Computed values

Crystal  Symmetry  System  experimental value  Theory  Remark  Result
MnFe3Co4B4  Amm2  -  -  PET-OMat-S (machine-learned potential)  -  modulus of rigidity (Hill average) 126.2 GPa; polycrystalline Young's modulus (Hill) 314.9 GPa; maximum zone-centre phonon frequency ω_max of the modelled cell 556.2 cm-1; mixing enthalpy with respect to Fmmm FeCoB and Fmmm MnCoB 10.49 meV atom⁻¹; Poisson's ratio (Voigt–Reuss–Hill average) 0.247; longitudinal sound velocity v_l (polycrystalline) 6.911 km s⁻¹
SnHf3O8  C2/m  -  -  PBE  -  mean Hf–neighbor distance (6 nearest neighbors) 2.098 Å
ZrTiSi4  F222  (110) surface, 8.5 Å film  -  PBE  -  electron work function 3.97 eV
WMoSe3Te  P3m1  neutral Se-on-W antisite, 24-atom cell, from the pure elements  -  rev-vdW-DF2  -  energy of formation 3.51 eV
Ti4InC2Sb  P-6m2  neutral vacancy on the titanium sublattice (VTi) (site 2 of 2), 32 atoms/cell  -  PBE  -  average outward displacement of the defect's nearest neighbors 0.090 Å; maximum change in position of a host atom 0.096 Å
L10 NiFe  P4/mmm  (110) surface, 5.2 Å film  -  PBEsol  -  net spin moment 1.77 μB/atom
SiGe  P3m1  -  Si0.5Ge0.5 (alloy, amorphous): optical gap = 1.45 eV (film, hydrogenated a-Si,Ge:H, about 50 at.% Ge, glow discharge, Tauc plot)  HSE06  -  calculated max. energy gap near E_F 1.045 eV; calculated electronic gap between occupied and empty levels 1.045 eV
WSSe  P-3m1  two-dimensional crystal, 4 layers thick  -  PBE+D3(BJ)  -  E_vac − E_CBM 3.59 eV
WNbSe2Te2  P3m1  neutral niobium antisite on the tellurium site (NbTe) (next to 3 Nb), 24-atom supercell, referenced to the pure elements  -  PET-OMat-S (machine-learned potential)  doubtful: it includes the strain energy of another functional's geometry  energy of formation 2.35 eV
theta-Al2O3  -  neutral fluorine interstitial (F_i), 30 atoms/cell  -  PBE  -  maximum change in position of a host atom 0.493 Å
(1 0 0) tetragonal BaPbO3 surface  -  9.0 Å slab  -  PBEsol  -  surface energy 0.81 J/m2
PbSnSe2  R-3m  (11-20) surface, 8.5 Å film  -  r²SCAN  -  E_vac − E_CBM 3.64 eV
GeTe  -  sheet  -  LDA  -  ionization energy 4.58 eV
Mg3Zn3S5Se  P3m1  neutral zinc antisite on the magnesium site (ZnMg) (site 3 of 3), 36-atom supercell, referenced to the pure elements  -  PET-OMat-S (machine-learned potential)  -  energy of formation 1.23 eV
Th2N2BrCl  P21/m  substitutional selenium on the bromine site (SeBr), site fraction 1/4  -  r²SCAN  -  a-axis length 7.308 Å; unit-cell edge length b 4.092 Å; lattice parameter c 8.190 Å; average of the 18 shortest interatomic distances from the doping site 3.547 Å; relative change in mean atomic volume -0.819 %
MnCo2ZnF8  Pm  -  -  PBE  -  net spin moment 0.92 μB/atom
ordered chalcopyrite ZnSnP2  -  substitutional antimony on the tin site (SbSn), site fraction 1/8  -  PBE  doubtful: it includes the strain energy of another functional's geometry  substitutional energy 1.23 eV
Ge3Si3N8  R-3m  neutral germanium antisite on the silicon site (GeSi) (6-fold site), 28-atom supercell, referenced to the pure elements  -  r²SCAN  doubtful: it includes the strain energy of another functional's geometry  energy of formation 2.56 eV
rutile GeO2  P42/mnm  (100) surface, 6.6 Å film  -  PBEsol  -  average nearest-neighbour interatomic distance 1.857 Å; geometric slab thickness excluding atomic radii 6.383 Å; minimum nearest-neighbour distance 1.833 Å
MnS  R-3m  neutral vacancy on the sulfur sublattice (VS), 28 atoms/cell  -  PBEsol  -  total spin moment m_s of the cell 0.000 μB; largest atomic spin magnetic moment 4.053 μB
CoAl  -  (100) film, about 8 Å thick (on the ordered crystal's own axes)  -  WC  -  electronic density of states near the Fermi level (within about 0.2 eV) 1.021 states/eV per atom; spin polarization near the Fermi level -34.96 %; largest atomic spin magnetic moment 1.099 μB
TiCrO4  Cmmm  -  -  PBE  -  a-axis length 6.450 Å; unit-cell edge length b 6.482 Å; lattice parameter c 2.935 Å; crystallographic density D_x 4.435 g cm⁻³; average nearest-neighbour interatomic distance 1.929 Å; minimum nearest-neighbour distance 1.913 Å
ScCu2  I4/mmm  substitutional platinum on the copper site (PtCu), site fraction 1/18  -  revPBE  -  electronic density of states near the Fermi level (within about 0.4 eV) 0.411 states/eV per atom
ZrO2  Pca21  (100) surface, 10.6 Å film  -  PBE0@PBE  -  ionization energy 8.71 eV